PBE+D3(BJ) run on TiBrCl3 in P1, triclinic finished: energy relative to the composition-weighted average of TiCl4 and TiBr4 in their C2/c forms = 2.479 meV atom⁻¹
r2SCAN run on TiBr3Cl in C2 (remark: doubtful: it includes the strain energy of another functional's geometry) finished: energy relative to the composition-weighted average of TiCl4 and TiBr4 in their C2/c forms = 2.313 meV atom⁻¹